[r2SCAN] SrCuGe in P-6m2: Drude plasma energy ħΩ_p = 4.78 eV, Fermi velocity v_F (rms) = 5.91 ×10⁵ m/s, figure of merit ρ_0λ = 14.7 ×10⁻¹⁶ Ω m², lowest Drude plasma frequency = 2.17 eV, maximum plasma frequency = 5.65 eV, product of bulk resistivity and mean free path (ρ_0λ) along the optimal axis = 11.3 ×10⁻¹⁶ Ω m²
[r2SCAN] FeCo2Zn in No. 123: Drude plasma energy ħΩ_p = 5.83 eV, Fermi velocity v_F (rms) = 6.25 ×10⁵ m/s, figure of merit ρ_0λ = 11.5 ×10⁻¹⁶ Ω m², lowest Drude plasma frequency = 5.34 eV, maximum plasma frequency = 6.06 eV, product of bulk resistivity and mean free path (ρ_0λ) along the optimal axis = 10.7 ×10⁻¹⁶ Ω m²
[r2SCAN+rVV10] Ba4GeI3 in No. 13: Drude plasma energy ħΩ_p = 2.36 eV, Fermi velocity v_F (rms) = 5.03 ×10⁵ m/s, figure of merit ρ_0λ = 45.4 ×10⁻¹⁶ Ω m², lowest Drude plasma frequency = 2.26 eV, maximum plasma frequency = 2.51 eV, product of bulk resistivity and mean free path (ρ_0λ) along the optimal axis = 39.6 ×10⁻¹⁶ Ω m²
[r2SCAN] YAu8In2 in No. 12: Drude plasma energy ħΩ_p = 4.81 eV, Fermi velocity v_F (rms) = 7.71 ×10⁵ m/s, figure of merit ρ_0λ = 17.7 ×10⁻¹⁶ Ω m², lowest Drude plasma frequency = 4.29 eV, maximum plasma frequency = 5.10 eV, product of bulk resistivity and mean free path (ρ_0λ) along the optimal axis = 15.7 ×10⁻¹⁶ Ω m²
[r2SCAN] CaRh2GeSi in No. 129: Drude plasma energy ħΩ_p = 3.93 eV, Fermi velocity v_F (rms) = 5.08 ×10⁵ m/s, figure of merit ρ_0λ = 17.5 ×10⁻¹⁶ Ω m², lowest Drude plasma frequency = 2.35 eV, maximum plasma frequency = 4.51 eV, product of bulk resistivity and mean free path (ρ_0λ) along the optimal axis = 13.3 ×10⁻¹⁶ Ω m²
[r2SCAN] LaNiIr2Al4 in R-3m: Drude plasma energy ħΩ_p = 4.13 eV, Fermi velocity v_F (rms) = 5.35 ×10⁵ m/s, figure of merit ρ_0λ = 17.8 ×10⁻¹⁶ Ω m², lowest Drude plasma frequency = 2.48 eV, maximum plasma frequency = 4.75 eV, product of bulk resistivity and mean free path (ρ_0λ) along the optimal axis = 14.4 ×10⁻¹⁶ Ω m²
[r2SCAN] Ba2Rh3IrSb4 in No. 115: Drude plasma energy ħΩ_p = 3.66 eV, Fermi velocity v_F (rms) = 4.90 ×10⁵ m/s, figure of merit ρ_0λ = 19.1 ×10⁻¹⁶ Ω m², lowest Drude plasma frequency = 2.22 eV, maximum plasma frequency = 4.20 eV, product of bulk resistivity and mean free path (ρ_0λ) along the optimal axis = 14.1 ×10⁻¹⁶ Ω m²
[r2SCAN+rVV10] Y4ZnSe2 in No. 12: Drude plasma energy ħΩ_p = 2.79 eV, Fermi velocity v_F (rms) = 3.56 ×10⁵ m/s, figure of merit ρ_0λ = 24.4 ×10⁻¹⁶ Ω m², lowest Drude plasma frequency = 2.22 eV, maximum plasma frequency = 3.18 eV, product of bulk resistivity and mean free path (ρ_0λ) along the optimal axis = 19.8 ×10⁻¹⁶ Ω m²